Computed values

rearranged form of bare monoclinic HfO2(001), recoil ejection of O from the surface, kick along the outward normal to the O atom, which has 3 O-Hf bonds to the surface and lies 1.59 Å below the highest atom, 1.06 nm² cell at 0 K, one trajectory after a recoil of 12.32 eV; r2SCAN molecular dynamics; restoring force on the oxygen atom at t = 4.47 fs: 2.48 eV/Å; restoring force on the oxygen atom at t = 9.2 fs: 3.67 eV/Å; restoring force on the oxygen atom at t = 13.49 fs: 4.95 eV/Å; restoring force on the oxygen atom at t = 19.48 fs: 2.68 eV/Å; restoring force on the oxygen atom at t = 26.45 fs: 2.67 eV/Å; restoring force on the oxygen atom at t = 33.08 fs: 2.36 eV/Å